First-principles data

A complex of O replacing N and O replacing N in wurtzite AlN in P6$_3$mc (charge +1, spin 1/2, about Cs symmetry, nucleus: Al with 4 N at 1.88 to 1.90 Å, 3.12 Å from the atom with the most spin) was studied in r2SCAN on HSE06 geometries (remark: this charge is never the stable one), where its quadrupole coupling eQVzz/h of ²⁷Al equals 1.52 MHz and its net spin on the atom (in its Voronoi cell) equals 0.010 electrons. A complex of C replacing O and Mg replacing Al in α-Al$_2$O$_3$ in R$\bar{3}$c (charge -1, spin 1, about C1 symmetry, nucleus: Al with 5 O at 1.87 to 2.01 Å and 1 C at 1.90 Å, 1.9 Å from the atom with the most spin) was studied in DD-PBE0 on HSE06 geometries, where its quadrupole coupling eQVzz/h of ²⁷Al equals -14.0 MHz and its net spin on the atom (in its Voronoi cell) equals 0.012 electrons.